Computed values

CrLiSe2 (space group R3m) by PBEsol -> atomic volume 19.4 Å³/atom
PdPtHf2 (space group Cmmm) by LDA (VWN) -> DOS within ~0.2 eV of E_F 0.901 states/eV per atom, average v_F 5.259 10⁵ m/s
CuBaO2 (space group P4/mmm) by BLYP -> E_form -1.81 eV/atom
PtIr5 (space group Cmmm) by PET-MAD-S 1.6 (machine-learned potential) -> compression modulus 277 GPa